DFT results

Rb2TlI3 in Immm, -1.5% biaxial strain in the (001) plane / DFT-r2SCAN / lowest zone-center optical phonon frequency (negative if imaginary) 27.95 1/cm
ordered LiIn0.5Al0.5Se0.5S1.5 in P1, no. 1 / PET-MAD-S 1.6 (machine-learned potential) (remark: without LO-TO splitting) / maximum zone-center phonon frequency (no LO-TO splitting) 428 1/cm
LaTi2Ni intermetallic in P4/mmm, no. 123, cell parameters taken from LaSc2Ni / optB86b-vdW / mean density of states in a window of roughly ±0.2 eV centred on E_F 2.111 states/eV per atom / average Fermi velocity 1.683 10⁵ m/s
B3P2Sb in Imm2, no. 44, uniaxially strained by +2.4% along [100] / PET-OMat-S (machine-learned potential) / E_strain 6.323 meV atom⁻¹ / uniaxial stress σ (positive in tension) 6.091 GPa
cesium actinium fluoride CsAcF4 in P4/mmm, no. 123, uniaxially strained by +3% along [001] / DFT-PBEsol / lowest zone-center optical phonon frequency (negative if imaginary) 57.00 1/cm / mean electronic dielectric constant ε_∞ 2.379 / n_avg (long-wavelength limit, mean over directions) 1.542 / double refraction (n_e − n_o) -0.005
ZrTi2Ru in P4/mmm / DFT-HSE06 (remark: doubtful: it includes the strain energy of another functional's geometry) / enthalpy of formation -0.42 eV per atom
NbSnS2Se2 in P-6m2, no. 187, at p = 1.5 GPa / HSE06+D3(BJ) (remark: without LO-TO splitting) / maximum zone-center phonon frequency (no LO-TO splitting) 386 1/cm
HfNb3CN3 in Pm-3m, no. 221 / PET-OMAD-S (machine-learned potential) (remark: without LO-TO splitting) / maximum zone-center phonon frequency (no LO-TO splitting) 544 1/cm
C40 titanium disilicide / DFT-PBEsol (remark: without LO-TO splitting) / maximum zone-center phonon frequency (no LO-TO splitting) 393 1/cm
KCuInGaTe4 in I-4 / PET-OMAD-S (machine-learned potential) / single-crystal elastic constant C11 50.52 GPa / single-crystal elastic constant C12 36.00 GPa / single-crystal elastic constant C13 29.33 GPa / single-crystal elastic constant C33 26.28 GPa / single-crystal elastic constant C44 -11.60 GPa
hafnium molybdenum vanadium carbide HfMo2VC4 in P4/mmm, no. 123 / r2SCAN+SOC / computed E_gap 0.00 eV
K4IClBr2 in I-4, +1.5% biaxial strain in the (001) plane / DFT-PBEsol (remark: without LO-TO splitting) / maximum zone-center phonon frequency (no LO-TO splitting) 147 1/cm